DFT results

According to r2SCAN+rVV10, trigonal Hf2NF2 (space group P-3m1) has a mass per unit volume of 10.93 g cm⁻³, a cohesive energy of the solid of 6.54 eV per atom and a density of states at the Fermi level of 0.204 per eV per atom.